At the HSE06 on r²SCAN+rVV10 geometries level, w-AlN:Lu with Lu at 8.33% of cation sites ((0001) film, equibiaxial strain -3%, one SQS realization (Al44Lu4N48), lowest unconstrained path found for polarization switching in 48 f.u.) shows a computed E_g (at the transition state) of 4.88 eV. According to HSE06 on r²SCAN+rVV10 geometries, layered hexagonal (held flat) GaN with Y on 33.3% of the cation sites (clamped to the wurtzite phase's (0001) plane at +3% biaxial strain, one quasi-random Ga32Y16N48 cell) (remark: this method missed its lab check) has a computed E_g (counting any defect levels) of 2.32 eV. According to HSE06 on r²SCAN+rVV10 geometries, tetragonal (P42/nmc) Hf0.5Zr0.5O2 with Ga on 6.25% of the cation sites and compensating vacancies on 1.56% of the O sites (clamped to the polar phase's (111) plane at -1% biaxial strain, in its own lowest orientation, one quasi-random Hf15Zr15Ga2O63 cell) (remark: not checked against measurements; the tetragonal cell is distorted, and is tetragonal only on average) has a computed E_g (counting any defect levels) of 5.77 eV. At the HSE06 on r²SCAN+rVV10 geometries level, TiO2 anatase (fully strained epitaxial (001) film on SrRuO3, P41212 phase) (remark: not checked against measurements) shows a computed E_g of 3.67 eV. According to HSE06 on r²SCAN+rVV10 geometries, magnesium- and titanium-codoped wurtzite GaN, with 16.7% and 16.7% of cation sites occupied, respectively (zero pressure, single Ga32Mg8Ti8N48 SQS realization, lowest switching path found with all atoms free to move independently, 48 f.u.) has a computed E_g (at the transition state) of 2.63 eV. According to HSE06 on r²SCAN+rVV10 geometries, calcium- and zirconium-codoped wurtzite GaN, with 8.33% and 8.33% of cation sites occupied, respectively (0 GPa, one Ga40Ca4Zr4N48 quasirandom supercell, spatially uniform +P to −P switching through P6_3/mmc) has a computed E_g (at the transition state) of 2.40 eV. At the HSE06 on r²SCAN+rVV10 geometries level, sphalerite-structure AlN:(Mg,V) with 16.7 at.% Mg and 8.33 at.% V relative to all cations (zero stress, one Al36Mg8V4N48 special quasirandom structure (SQS)) (remark: this method missed its lab check; a structure has almost no gap, so the k-mesh may be too coarse) shows a computed E_g (counting any defect levels) of 0.92 eV. At the r²SCAN+rVV10 level, monoclinic (P21/c) HfO2 with Ti on 6.25% of the cation sites (clamped to the polar phase's (001) plane at +2% biaxial strain, in its own lowest orientation, one quasi-random Hf30Ti2O64 cell) (remark: not checked against measurements) shows a computed E_g (counting any defect levels) of 3.35 eV. According to r2SCAN, w-AlN:Sc with Sc at 50% of cation sites ((0001)-oriented film at +2% biaxial strain, single Al24Sc24N48 special quasirandom structure) (remark: the same calculation in HSE06 missed its lab check) has a computed E_g (counting any defect levels) of 2.13 eV. According to rev-vdW-DF2 with spin-orbit coupling, an antiparallel bilayer of BN in Ab Cb stacking (site order: bottom to top, uppercase = anion) (remark: not checked against measurements) has a computed E_g of 4.11 eV. According to DD-PBE0 on r²SCAN+rVV10 geometries, TiO2 in its rutile form ((100)-oriented film under 0% biaxial strain, space group P42/mnm) (remark: not checked against measurements) has a computed E_g of 3.00 eV. According to HSE06 on r²SCAN+rVV10 geometries, Ca-doped polar orthorhombic Hf0.5Zr0.5O2 (Pca2₁) with Ca on 3.12% of cation sites and charge-compensating vacancies on 1.56% of O sites (in-plane cell vectors of the polar phase's (111) plane scaled by -2% biaxial strain, own orientation of lowest energy, one special quasi-random Zr16Hf15CaO63 cell) (remark: not checked against measurements) has a computed E_g (counting any defect levels) of 5.18 eV. At the PBEsol level, tetragonal (P42/nmc) Hf0.5Zr0.5O2 with Al on 12.5% of the cation sites and compensating vacancies on 3.12% of the O sites (clamped to the polar phase's (111) plane at +2% biaxial strain, in its own lowest orientation, one quasi-random Hf14Zr14Al4O62 cell) (remark: not checked against measurements; the tetragonal cell is distorted, and is tetragonal only on average) shows a computed E_g (counting any defect levels) of 3.83 eV. According to HSE06 on r²SCAN+rVV10 geometries, Ba-doped polar orthorhombic ZrO2 (Pca2₁) with Ba on 3.12% of cation sites and charge-compensating vacancies on 1.56% of O sites ((001) film, equibiaxial strain -1%, one SQS realization (Zr31BaO63), lowest unconstrained path found for polarization switching in 32 f.u.) has a computed E_g (at the transition state) of 5.31 eV. At the HSE06 on r²SCAN+rVV10 geometries level, w-AlN:In with In at 33.3% of cation sites ((0001) thin film, in-plane biaxial strain +1%, one Al32In16N48 quasirandom supercell, homogeneous ferroelectric switching along the path through the planar h-BN-like configuration) shows a computed E_g (at the transition state) of 2.90 eV. According to HSE06 on r²SCAN+rVV10 geometries, monoclinic Hf0.5Zr0.5O2 (P21/c) with uncompensated O vacancies on 1.56% of O sites (in-plane cell vectors of the polar phase's (001) plane scaled by 0% biaxial strain, own orientation of lowest energy, one special quasi-random Hf16Zr16O63 cell) (remark: not checked against measurements) has a computed E_g (counting any defect levels) of 2.38 eV. According to r2SCAN, tetragonal (P42/nmc) HfO2 with Si on 6.25% of the cation sites (clamped to the polar phase's (111) plane at +1% biaxial strain, in its own lowest orientation, one quasi-random Hf30Si2O64 cell) (remark: not checked against measurements; the tetragonal cell is distorted, and is tetragonal only on average) has a computed E_g (counting any defect levels) of 5.03 eV. According to HSE06 on r²SCAN+rVV10 geometries, polar orthorhombic (space group No. 29) HfO2 co-substituted with Al (12.5% of cation sites) and Ce (6.25% of cation sites) plus compensating O-site vacancies (3.12% of O sites) (zero stress, single Hf26Al4Ce2O62 SQS cell, homogeneous polarization switching with polar and spacer layers interchanged) has a computed E_g (at the transition state) of 3.60 eV. According to HSE06 on r²SCAN+rVV10 geometries, Pca2_1 HfO2 with 12.5 cat.% Y filling consecutive cation layers one by one along the a axis and compensating V_O on 3.12% of O sites (stress-free conditions, Hf28Y4O62 computational cell, 32 formula units reversing polarization by the lowest-barrier unconstrained path located) has a computed E_g (at the transition state) of 5.65 eV. According to r²SCAN+rVV10, wurtzite GaN with Sr on 25% of the cation sites and Zr on 25% of the cation sites (stress-free, one quasi-random Ga24Sr12Zr12N48 cell) (remark: the same calculation in HSE06 missed its lab check) has a computed E_g (counting any defect levels) of 1.56 eV. According to HSE06 on r²SCAN+rVV10 geometries, zinc- and zirconium-codoped wurtzite AlN, with 8.33% and 8.33% of cation sites occupied, respectively ((0001)-oriented film at -1% biaxial strain, single Al40Zn4Zr4N48 special quasirandom structure) (remark: this method missed its lab check) has a computed E_g (counting any defect levels) of 3.55 eV. At the HSE06 on r²SCAN+rVV10 geometries level, wurtzite Al0.75Sc0.25N with B on 4.17% of the cation sites (stress-free, one quasi-random Al34Sc12B2N48 cell) (remark: this method missed its lab check) shows a computed E_g (counting any defect levels) of 4.62 eV. According to rev-vdW-DF2, a van der Waals stack of 6 MoSe2 monolayers arranged as AbA/BcB/AbA/BcB/AbA/BcB (site order: bottom to top, uppercase = anion) (remark: not checked against measurements) has a computed E_g of 0.89 eV. At the HSE06 level, tetragonal Hf0.75Zr0.25O2 in P42/nmc with non-compensating O vacancies at 4.69% of the O sites (zero stress, one Hf24Zr8O61 special quasirandom structure (SQS)) (remark: not checked against measurements) shows a computed E_g (counting any defect levels) of 1.63 eV.